Calculated properties

With PBEsol+SOC, we obtain for CaPtSe6 (P-1) a calculated bandgap energy of 0.17 eV.

With HSE, we obtain for Mo3N (R-3c) a DOS near EF (about ±0.2 eV) of 0.532 states/eV per atom.

Calculations on MnVCo6Al4 (I4/mmm) with LDA (remark: doubtful: it includes the strain energy of another functional's geometry) yield an E_f of -0.45 eV atom⁻¹.

Calculations on Ni2PtMn (P4/mmm) (at the lattice parameters of Ni2PtPd) with GGA-PBEsol (remark: without LO-TO splitting) yield a highest Γ-point phonon frequency of 243 cm⁻¹.

With r2SCAN+rVV10+SOC, we obtain for CsCl3 (R-3m) an E_f of -1.34 eV atom⁻¹.

Calculations on ordered In0.5Ga0.5P (Cmmm) (at 1.5 gigapascals) with GFN1-xTB (tight binding) yield an atomic volume of 24.9 Å3/atom.

Measurements on unstrained GaN (2H, P63mc) find a band gap of 3.39 eV (direct). Calculations on GaN (R3m) (+1.6% biaxial strain parallel to (0001), zero out-of-plane strain) with DD-PBE0 yield a calculated bandgap energy of 2.89 eV.

Calculations on PrGaSe2 (Pm) with PBEsol+SOC yield a maximum site-projected spin moment of 1.891 μB and a max. abs. orbital moment on a single atom of 1.669 μB.

With LDA, we obtain for BaTa2S6 (P-31m) an average electron effective mass of 0.41 m_e.

With r²SCAN, we obtain for AuPd3 (I4/mmm) a DOS near EF (about ±0.2 eV) of 1.522 states/eV per atom, an average Fermi velocity of 2.427 10⁵ m/s, a polarization-averaged intraband plasma energy of 5.178 eV, a Drude ħω_p (ab-plane component) of 5.395 eV, an unscreened plasma frequency along c of 4.714 eV and a ρ × λ (directional average) of 7.980 10⁻¹⁶ Ω m².

With GGA-PBEsol, we obtain for InAgSn8 (C222) a crystal density of 7.436 g/cc, an avg. NN distance rNN of 2.895 angstrom, an a-axis length of 6.584 angstrom, a lattice parameter b of 12.08 angstrom, a c lattice constant of 6.581 angstrom and a mean distance between the indium site and the 8 closest atoms of 3.061 angstrom.

Calculations on Cu6SnWS8 (F-43m) with r²SCAN yield an atomic volume of 19.7 Å3/atom.

Calculations on Y2Sc3N5 (R3m) with HSE yield a calculated minimum direct band gap of 3.409 eV.

Calculations on Sn2F3Br (Cmcm) with SOGGA yield an average electron effective mass of 0.49 m_e.

Calculations on CrP (Cmcm) with PBEsol+SOC yield a DOS near EF (about ±0.2 eV) of 0.955 states/eV per atom.

With GGA-PBEsol, we obtain for CaGeP2O8 (C2/m) a calculated bandgap energy of 4.13 eV.